Calculated properties

Calculations on the (100) facet of NiRu4Si5 [C2/m] (11.7 Å thin film) with r2SCAN meta-GGA yield a surface energy of 1.49 J/m2.